First-principles data

ordered Cd0.5Zn0.5SiAs2 [I-4] by r2SCAN shifted to the HSE06 gap -> calculated onset above band gap 0.14 eV, onset of direct absorption at 10 per μm 2.55 eV, direct absorption at 589 nm 2.9 per μm, efficiency of an ideal solar cell 0.5 μm thick by direct absorption 24.5 %
Ca3V2O7 [Cm] by r2SCAN+U shifted to the HSE06 gap -> calculated onset above band gap 0.17 eV, onset of direct absorption at 10 per μm 2.48 eV, direct absorption at 589 nm 0.012 per μm, efficiency of an ideal solar cell 0.5 μm thick by direct absorption 16.8 %
IrZnMg2O6 [R3] by r2SCAN shifted to the HSE06 gap -> calculated onset above band gap 0.16 eV, onset of direct absorption at 10 per μm 2.20 eV, direct absorption at 589 nm 4.3 per μm, efficiency of an ideal solar cell 0.5 μm thick by direct absorption 20.3 %
Rb2Pu2HfSe6 [C2/m] by r2SCAN+rVV10 shifted to the HSE06 gap -> calculated onset above band gap 0.80 eV, onset of direct absorption at 10 per μm 2.63 eV, direct absorption at 589 nm 0.00 per μm, efficiency of an ideal solar cell 0.5 μm thick by direct absorption 9.5 %
SnPbCd2Rb4 [Amm2] by r2SCAN shifted to the HSE06 gap + SOC -> calculated onset above band gap 0.29 eV, onset of direct absorption at 10 per μm 1.46 eV, direct absorption at 589 nm 58 per μm, efficiency of an ideal solar cell 0.5 μm thick by direct absorption 10.2 %
TcRbF6 [R-3m] by r2SCAN shifted to the HSE06 gap -> calculated onset above band gap 0.04 eV, onset of direct absorption at 10 per μm 2.15 eV, direct absorption at 589 nm 3.7 per μm, efficiency of an ideal solar cell 0.5 μm thick by direct absorption 8.0 %
Bi2AlLiK2 [Ibam] by r2SCAN shifted to the HSE06 gap + SOC -> calculated onset above band gap 0.24 eV, onset of direct absorption at 10 per μm 1.70 eV, direct absorption at 589 nm 24 per μm, efficiency of an ideal solar cell 0.5 μm thick by direct absorption 19.4 %
NiAu2GaO6 [C2/c] by r2SCAN+U shifted to the HSE06 gap -> calculated onset above band gap 0.04 eV, onset of direct absorption at 10 per μm 2.67 eV, direct absorption at 589 nm 0.00 per μm, efficiency of an ideal solar cell 0.5 μm thick by direct absorption 17.1 %
BiInS [C2/m] by r2SCAN shifted to the HSE06 gap + SOC -> calculated onset above band gap 0.11 eV, onset of direct absorption at 10 per μm 1.49 eV, direct absorption at 589 nm 19 per μm, efficiency of an ideal solar cell 0.5 μm thick by direct absorption 13.8 %
URh2Li2S6 [C2/m] by r2SCAN shifted to the HSE06 gap -> calculated onset above band gap 0.06 eV, onset of direct absorption at 10 per μm 2.28 eV, direct absorption at 589 nm 3.5 per μm, efficiency of an ideal solar cell 0.5 μm thick by direct absorption 25.0 %
Fe2Tl2Cl7 [Cm] by r2SCAN+U+rVV10 shifted to the HSE06 gap -> calculated onset above band gap 0.58 eV, onset of direct absorption at 10 per μm 3.83 eV, direct absorption at 589 nm 0.00 per μm, efficiency of an ideal solar cell 0.5 μm thick by direct absorption 4.3 %
Ag2ZnSnS4 [I-42m] by r2SCAN shifted to the HSE06 gap -> calculated onset above band gap 0.02 eV, onset of direct absorption at 10 per μm 2.54 eV, direct absorption at 589 nm 5.5 per μm, efficiency of an ideal solar cell 0.5 μm thick by direct absorption 31.9 %
ThK2GeTe4 [P2/m] by r2SCAN+rVV10 shifted to the HSE06 gap -> calculated onset above band gap 0.47 eV, onset of direct absorption at 10 per μm 2.55 eV, direct absorption at 589 nm 0.31 per μm, efficiency of an ideal solar cell 0.5 μm thick by direct absorption 14.5 %
AgLaTe2 [P2/m] by r2SCAN+rVV10 shifted to the HSE06 gap -> calculated onset above band gap 0.45 eV, onset of direct absorption at 10 per μm 2.40 eV, direct absorption at 589 nm 3.6 per μm, efficiency of an ideal solar cell 0.5 μm thick by direct absorption 17.9 %
IrInSe3 [R-3] by r2SCAN shifted to the HSE06 gap -> calculated onset above band gap 0.09 eV, onset of direct absorption at 10 per μm 1.84 eV, direct absorption at 589 nm 31 per μm, efficiency of an ideal solar cell 0.5 μm thick by direct absorption 29.6 %
KHC5O4S2 [P2_1/c] by r2SCAN+rVV10 shifted to the HSE06 gap -> calculated onset above band gap 0.00 eV, onset of direct absorption at 10 per μm 3.77 eV, direct absorption at 589 nm 3.0 per μm, efficiency of an ideal solar cell 0.5 μm thick by direct absorption 23.5 %
PdCaF5 [C2/c] by r2SCAN shifted to the HSE06 gap -> calculated onset above band gap 0.25 eV, onset of direct absorption at 10 per μm 3.10 eV, direct absorption at 589 nm 0.00 per μm, efficiency of an ideal solar cell 0.5 μm thick by direct absorption 4.1 %
LaAgCsBr6 [C2] by r2SCAN+rVV10 shifted to the HSE06 gap -> calculated onset above band gap 0.06 eV, onset of direct absorption at 10 per μm 1.32 eV, direct absorption at 589 nm 16 per μm, efficiency of an ideal solar cell 0.5 μm thick by direct absorption 18.7 %
Np2LiRb2S6 [C2/m] by r2SCAN+rVV10 shifted to the HSE06 gap -> calculated onset above band gap 0.01 eV, onset of direct absorption at 10 per μm 1.02 eV, direct absorption at 589 nm 3.7 per μm, efficiency of an ideal solar cell 0.5 μm thick by direct absorption 30.9 %
K2Cd3Te4 [Pnma] by r2SCAN+rVV10 shifted to the HSE06 gap -> calculated onset above band gap 0.07 eV, onset of direct absorption at 10 per μm 3.20 eV, direct absorption at 589 nm 0.00 per μm, efficiency of an ideal solar cell 0.5 μm thick by direct absorption 13.5 %
Cr2Mn2Li3O8 [P-1] by r2SCAN+U shifted to the HSE06 gap -> calculated onset above band gap 0.38 eV, onset of direct absorption at 10 per μm 3.78 eV, direct absorption at 589 nm 0.00 per μm, efficiency of an ideal solar cell 0.5 μm thick by direct absorption 5.6 %
C36H36N2O3Zn [C2] by r2SCAN+rVV10 shifted to the HSE06 gap -> calculated onset above band gap 0.00 eV, onset of direct absorption at 10 per μm 2.75 eV, direct absorption at 589 nm 0.00 per μm, efficiency of an ideal solar cell 0.5 μm thick by direct absorption 6.9 %
IrNaKF6 [P312] by r2SCAN shifted to the HSE06 gap -> calculated onset above band gap 0.11 eV, onset of direct absorption at 10 per μm 5.87 eV, direct absorption at 589 nm 0.00 per μm, efficiency of an ideal solar cell 0.5 μm thick by direct absorption 3.5 %
HgRbF [P4/nmm] by r2SCAN+rVV10 shifted to the HSE06 gap -> calculated onset above band gap 0.42 eV, onset of direct absorption at 10 per μm 1.95 eV, efficiency of an ideal solar cell 0.5 μm thick by direct absorption 17.7 %